DFT results

Formula  Space group  Case  Functional  Remark  Result
monoclinic SrS2  C2/c, monoclinic  chlorine-for-sulfur substitution (ClS), site fraction 1/16  GGA-PBEsol  doubtful  net spin moment of the cell 0.333 μB; largest spin moment on one atom 0.096 μB
half-Heusler TiPtGe  -  tellurium-for-germanium substitution (TeGe), 12.5% Te-doped  GGA-PBEsol  doubtful: the moment doesn't fit the electron count, so bands are partly filled on this k-mesh  net spin moment of the cell 0.859 μB; largest spin moment on one atom 0.097 μB
trigonal SrH12O6Cl2  P321, trigonal  tellurium-for-chlorine substitution (TeCl), site fraction 1/4  r²SCAN+D3(BJ)  -  net spin moment of the cell 1 μB; largest spin moment on one atom 0.389 μB
Ag6TaNbTe8  P-4m2  Mn substituting for Ag (site 1 of 3), 1 in 12  DSH  -  net spin moment of the cell 4 μB; largest spin moment on one atom 4.541 μB
triclinic Ba2LaRuO6  P-1, triclinic  sodium-for-barium substitution (NaBa), site fraction 1/6  WC  not the ground state  net spin moment of the cell 7.999 μB; largest spin moment on one atom 1.748 μB
FrOsF6  R-3  neutral F vacancy, 24-atom cell  BEEF-vdW  -  net spin moment of the cell 10 μB; largest spin moment on one atom 2.925 μB
trigonal InAl2PAs2  P3m1, trigonal  silicon-for-aluminum substitution (SiAl) (site 4 of 4), site fraction 1/16  r²SCAN+D3(BJ)  doubtful: the moment doesn't fit the electron count, so bands are partly filled on this k-mesh  net spin moment of the cell 0.556 μB; largest spin moment on one atom 0.101 μB
τ-MnAl  P4/mmm, tetragonal  iron-for-aluminum substitution (FeAl), site fraction 1/16  HSE  doubtful  net spin moment of the cell 57.88 μB
orthorhombic ordered Al2Ge0.5Si0.5O5  Amm2, orthorhombic  nitrogen-for-oxygen substitution (NO) (site 4 of 6), site fraction 1/30  r²SCAN+D3(BJ)  -  net spin moment of the cell 1 μB; largest spin moment on one atom 0.638 μB
cubic CuBC4N4  P-43m, cubic  nickel-for-boron substitution (NiB), site fraction 1/4  GGA-PBEsol  -  net spin moment of the cell 1 μB; largest spin moment on one atom 0.174 μB
delafossite AgAlO2  R-3m  Ru substituting for Al, 1 in 7  TASK  -  net spin moment of the cell 1 μB; largest spin moment on one atom 0.886 μB
HgGaTeI  -  Ge substituting for Ga in a sheet, 1 in 9  HSE  doubtful  net spin moment of the cell 1 μB
rhombohedral BiAlO3  -  silver-for-aluminum substitution (AgAl), site fraction 1/8  BEEF-vdW  -  net spin moment of the cell 1.998 μB; largest spin moment on one atom 0.725 μB
GaAlBN3  Cmc21  neutral B interstitial, 24-atom cell  MGGAC  -  net spin moment of the cell 1 μB; largest spin moment on one atom 0.255 μB
trigonal Mn2Ga2S5  P-3m1, trigonal  neutral hydrogen interstitial defect (H_i), 36-atom supercell  r²SCAN+rVV10  not the ground state  net spin moment of the cell 39 μB; largest spin moment on one atom 4.436 μB
trigonal InSiTe3  P-31m, trigonal  tungsten-for-tellurium substitution (WTe), site fraction 1/18  PBEsol+SOC  doubtful: the moment doesn't fit the electron count, so bands are partly filled on this k-mesh  net spin moment of the cell 0.712 μB; largest spin moment on one atom 0.497 μB; largest orbital moment on one atom, in size 0.007 μB
monoclinic WO3  P21/c  Sn substituting for W (site 1 of 2), 1 in 8  GGA-PBEsol  doubtful: the cell isn't fully relaxed  net spin moment of the cell 1.333 μB; largest spin moment on one atom 0.093 μB
monoclinic Ti3VO8  P2/m, monoclinic  nitrogen-for-oxygen substitution (N_O) (site 4 of 4), site fraction 1/32  r²SCAN  -  net spin moment of the cell 3 μB; largest spin moment on one atom 0.850 μB
monoclinic In3GaAl3P7  Cm, monoclinic  neutral phosphorus vacancy (VP) (site 3 of 7), 42-atom supercell  r²SCAN+rVV10  doubtful  net spin moment of the cell 1 μB
rhombohedral Sr4IrO6  R-3c, rhombohedral  niobium-for-iridium substitution (NbIr), site fraction 1/4  r²SCAN  -  net spin moment of the cell 2 μB; largest spin moment on one atom 0.534 μB
tetragonal Ba3SiO5  I4/mcm, tetragonal  cesium-for-barium substitution (CsBa) (8-fold site), site fraction 1/12  PBEsol+SOC  doubtful: the moment doesn't fit the electron count, so bands are partly filled on this k-mesh  net spin moment of the cell 0.773 μB; largest spin moment on one atom 0.264 μB; largest orbital moment on one atom, in size 0.007 μB
monoclinic SnGe5Si8  Cm, monoclinic  neutral germanium vacancy (VGe) (next to 3 Ge and 1 Si), 42-atom supercell  optB88-vdW  doubtful: the moment doesn't fit the electron count, so bands are partly filled on this k-mesh  net spin moment of the cell 0.501 μB; largest spin moment on one atom 0.100 μB
rhombohedral Ti2VMoC4  R3m, rhombohedral  manganese-for-vanadium substitution (Mn_V), site fraction 1/4  r²SCAN+rVV10  doubtful  net spin moment of the cell 3.217 μB
monoclinic ordered ZnS0.5Se0.5  Cm, monoclinic  neutral zinc vacancy (VZn) (site 2 of 6), 24-atom supercell  GGA-PBEsol  doubtful  net spin moment of the cell 0.291 μB; largest spin moment on one atom 0.036 μB
GaB4P4Sb  I-4  neutral P vacancy, 30-atom cell  GGA-PBEsol  doubtful: the moment doesn't fit the electron count, so bands are partly filled on this k-mesh  net spin moment of the cell 0.556 μB; largest spin moment on one atom 0.149 μB
Pt3SnSeS7  Cm  Au substituting for Pt (site 3 of 3), 16.7% Au  r²SCAN+D3(BJ)  doubtful  net spin moment of the cell 0.500 μB; largest spin moment on one atom 0.122 μB
Fr2VOF5  I4mm  N substituting for O, 1 in 4  GGA-PBEsol  -  net spin moment of the cell 1 μB; largest spin moment on one atom 0.583 μB
FeMn2S4  Cm  neutral Fe-on-Mn antisite (4-fold site), 28-atom cell  HISS  -  net spin moment of the cell 0.925 μB; largest spin moment on one atom 4.195 μB
monoclinic Be2ZnSe3  Cc, monoclinic  antimony-for-selenium substitution (SbSe) (site 1 of 3), site fraction 1/18  r²SCAN  -  net spin moment of the cell 0.998 μB; largest spin moment on one atom 0.244 μB
tetragonal MgCr2O4  I41/amd, tetragonal  cadmium-for-chromium substitution (CdCr), site fraction 1/8  revTPSS  doubtful: the moment doesn't fit the electron count, so bands are partly filled on this k-mesh  net spin moment of the cell 2.508 μB; largest spin moment on one atom 2.712 μB
trigonal ordered Rb1.5Na0.5WO4  P-3m1, trigonal  vanadium-for-tungsten substitution, site fraction 1/6  LC-ωPBE  -  net spin moment of the cell 1 μB
Al2B6N5P3  P3m1  Se substituting for P (site 1 of 3), 16.7% Se  GGA-PBEsol  -  net spin moment of the cell 1.006 μB; largest spin moment on one atom 0.291 μB